DFT results

Task: estimate the DFT-r2SCAN result for MgZrNi4 (space group F-43m).
Answer: total magnetic moment per atom 0.0 Bohr magnetons per atom